Crystal; Space group; Method; Volume [Å³ per atom]
Nb₄BC₇; No. 187; DFT-HSE06; 8.9
Sc3UCu8Si8; I4mm; DFT-PBEsol; 14.5